DFT results

SrFe4Pb2 intermetallic (space group I4/mcm)
functional: DFT (PBE)
formation energy: 0.2 eV/atom

Ga2NP (space group P3m1)
functional: DFT (PBE)
formation energy: -0.2 eV/atom

Al3NAs2 (space group P3m1)
functional: TPSS
remark: doubtful: it includes the strain energy of another functional's geometry
formation energy: -0.4 eV/atom

MoAlN (molybdenum aluminum nitride) (space group P4/nmm)
functional: BLYP
remark: doubtful: it includes the strain energy of another functional's geometry
formation energy: -0.2 eV/atom

La2TiScO6 (lanthanum titanium scandium oxide) (space group P4/mmm)
functional: revPBE
remark: doubtful: it includes the strain energy of another functional's geometry
formation energy: -3.2 eV/atom

ScInGaN3 (scandium indium gallium nitride) (space group Imm2)
functional: SCAN
remark: doubtful: it includes the strain energy of another functional's geometry
formation energy: -0.8 eV/atom

niobium ditelluride (NbTe2), 2D sheet
functional: DFT (PBEsol)
formation energy: -0.4 eV/atom

Na2Sb2O3Se (space group Imm2)
functional: MACE-MPA-0 (machine-learned potential)
formation energy: -1.2 eV/atom

HfTiI8 (space group P2)
functional: DFT (PBE)
remark: doubtful: it includes the strain energy of another functional's geometry
formation energy: -1.0 eV/atom

Ag2H2OTe (space group Pm)
functional: DFT (PBE)
remark: doubtful: it includes the strain energy of another functional's geometry
formation energy: -0.2 eV/atom

LiCaSn2 intermetallic (space group F-43m)
functional: DFT (PBEsol)
formation energy: -0.3 eV/atom

Pb2SnTiO6 (space group P4mm), started as Cm
functional: DFT-LDA
formation energy: -2.2 eV/atom

colquiriite lithium calcium aluminum fluoride
functional: vdW-DF2
remark: doubtful: it includes the strain energy of another functional's geometry
formation energy: -4.0 eV/atom

K2WAgCl6 (potassium tungsten silver chloride) (space group Fm-3m)
functional: DFT (PBEsol)
formation energy: -1.0 eV/atom

TaNb3WC5 (tantalum niobium tungsten carbide) (space group R3m)
functional: DFT (PBE)
formation energy: -0.5 eV/atom

HgZn4S5 (space group R3m)
functional: PET-OMat-S (machine-learned potential)
formation energy: -0.7 eV/atom

B2Te5 (space group I4/m)
functional: optB88-vdW
remark: doubtful: it includes the strain energy of another functional's geometry
formation energy: 0.2 eV/atom

Al3Ga3P4As2 (space group Pmm2)
functional: DFT (PBE)
formation energy: -0.5 eV/atom

KLaZr2O6 (potassium lanthanum zirconium oxide) (space group Amm2)
functional: DFT (PBEsol)
formation energy: -3.3 eV/atom

Ag2AuSn intermetallic (space group F-43m)
functional: optB88-vdW
remark: doubtful: it includes the strain energy of another functional's geometry
formation energy: 0.0 eV/atom

CsMnPdF5 (cesium manganese palladium fluoride) (space group Imma)
functional: PBE+U
formation energy: -2.5 eV/atom

GaInPSb (space group Pmm2)
functional: SCAN
remark: doubtful: it includes the strain energy of another functional's geometry
formation energy: -0.2 eV/atom

V3Ge (vanadium germanide) (space group P6_3/mmc)
functional: PET-OMat-S (machine-learned potential)
formation energy: -0.2 eV/atom
experimental value: V3Ge (cubic, Pm-3n): formation enthalpy = -141.2 kJ/mol (298 K)

MoW3GeSi7 (space group Cm)
functional: r2SCAN meta-GGA
formation energy: -0.3 eV/atom